| Compound | Space group | Case | Functional | Remark | Surface energy [J/m^2] |
|---|---|---|---|---|---|
| rhombohedral S3TeZn4(11-20) surface | R3m | 7.8 Å slab | r2SCAN+D3(BJ)-ATM | - | 0.45 |
| rhombohedral As4Ga2In3Sb(11-20) surface | R3m | 4.2 Å slab | PET-OMat-S (machine-learned potential) | - | 0.32 |
| trigonal Au2BiCu2Sn3(11-20) surface | P3m1 | 10.7 Å slab | PET-MAD-S 1.6 (machine-learned potential) | - | 0.76 |
| Sr3In2P4 | Pnnm | (001) surface, 6.4 Å film | DFT-HSE06 | - | 0.90 |
| rhombohedral Au3RbSi(11-20) surface | R3m | 10.2 Å slab | SevenNet-0 (machine-learned potential) | - | 0.39 |
| PdCuZnAl | F-43m | (110) surface, 8.4 Å film | DFT-PBEsol | - | 1.41 |
| monoclinic Al3InSb4(010) surface | Cm | 4.4 Å slab | DFT-HSE06 | - | 0.46 |
| tetragonal Ir2Rh(001) surface | I4_1/amd | 17.2 Å slab | DFT (LDA) | doubtful: it includes the strain energy of another functional's geometry | 3.23 |